Formula & Symmetry & Case & Functional & Remark & Result \\
\hline
monoclinic ZrSi3O8 & P2/m & - & DFT-PBE & - & theoretical density 4.546 g cm⁻³; average nearest-neighbor distance 1.835 Å; a-axis length 4.380 Å; b 2.833 Å; cell length c 8.933 Å; angle between the a and c axes of the conventional cell 90.20 deg \\
HfVSe4 & Pc & - & DFT-PBE & doubtful: it includes the strain energy of another functional's geometry & formation energy -0.8 eV per atom \\
V4Ni4SnSi3 & P-43m & -1.6% uniaxial strain along [111] & DFT-PBE & - & mean atomic volume 14 Å³ per atom \\
trigonal PdSTe & P3m1 & at the lattice parameters of HfSTe & DFT (LDA) & - & calculated electronic band gap 0.0 eV \\